We ran DFT (PBEsol) on the neutral Ti vacancy (VTi) (site 3 of 4) in Hf₂Ti₆C₅ [No. 8] (26-atom cell) and found that its electronic DOS in a window of about ±0.4 eV centered on the Fermi energy is 0.591 states/eV per atom. We ran r2SCAN meta-GGA on a Pb-for-Ti substitution (PbTi) in titanium monoboride [No. 62] (25% Pb) and found that its a-axis length is 6.535 Å, its cell length b is 3.107 Å, its unit-cell edge length c is 4.795 Å, its mean dopant–neighbour distance over the 7 closest atoms is 2.718 Å and its change in cell volume per atom is 12.90 %. We ran DFT (PBEsol) on Ni₅Cu₂Ga [No. 139] and found that its electronic DOS in a window of about ±0.4 eV centered on the Fermi energy is 1.031 states/eV per atom, its spin polarisation near the Fermi level is -19.89 % and its highest spin magnetic moment among all atomic sites is 0.289 μ_B. When the (100) surface of PtPd3Ni4 [I4/mmm] (3.8 Å film) is calculated with DFT (PBEsol), the WF is 5.2 eV. We ran TM on the (100) surface plane of Fe₂PtNi [No. 119] (7.3 Å film) (remark: doubtful: it includes the strain energy of another functional's geometry) and found that its γ_surf is 2.8 J m⁻². When a neutral Y interstitial in RbLi2YCl6 [R-3] (40-atom cell) is calculated with DFT (PBEsol), the maximum host-atom displacement is 3.887 Å. When a Sb-for-Bi substitution (SbBi) in Zr₆FeBi₂ [No. 157] (1 in 6) is calculated with HSE06 hybrid DFT (remark: doubtful: the cells may differ in a second way, such as a distortion that only some of them made, so their differences needn't come from the stated change), the electronic DOS in a window of about ±0.4 eV centered on the Fermi energy is 0.552 states/eV per atom. When the (100) surface plane of V₂Co₂Au [No. 127] (13.6 Å film) is calculated with HSE06 hybrid DFT (remark: doubtful: it includes the strain energy of another functional's geometry), the γ_surf is 2.6 J m⁻². We ran DFT-LDA on SrGaAlSe4 [P4/nbm] and found that its computed smallest direct gap is 1.909 eV. We ran r²SCAN+SOC on the (111) surface plane of Ba₂Sr₆Au [No. 225] (21.1 Å film) and found that its WF is 2.5 eV. We ran r2SCAN meta-GGA on In₄Al₂P₂SbAs₃ [No. 6] and found that its photon energy at which the absorption coefficient reaches 10 μm⁻¹ is 2.154 eV, its power reflection coefficient at 589 nm is 34.82 %, its 589 nm refractive index is 3.832, its 589 nm extinction coefficient is 0.411, its 193 nm refractive index is 1.224 and its 193 nm extinction coefficient is 2.519. We ran PET-MAD-S 1.6+D3(BJ) (machine-learned potential) on GeBiTe₃ [No. 162] and found that its bulk modulus K is 24 GPa. When Hf₃Ir₂Au₃ [No. 189] is calculated with r2SCAN meta-GGA (remark: doubtful), the electronic DOS in a window of about ±0.4 eV centered on the Fermi energy is 0.451 states/eV per atom. When the (100) surface plane of thallium(I) hexafluoroantimonate [No. 12] (15.3 Å film) is calculated with HSE06 hybrid DFT, the computed smallest direct gap is 5.578 eV. When Mg₄SnTe₂Se₃ [No. 8] is calculated with PBEsol0, the computed band gap Eg is 3.0 eV. When a neutral Pd vacancy (site 2 of 2) in Pd3AuTe8 [C2/m] (36-atom cell) is calculated with r2SCAN meta-GGA, the average outward relaxation of the first-neighbor shell around the defect is 0.226 Å and the maximum host-atom displacement is 0.328 Å.